DFT results

At the r2SCAN level, Ni<sub>2</sub>MnGe<sub>3</sub> (Cmmm, No. 65) shows a largest spin moment within a sphere of 2.95 μB.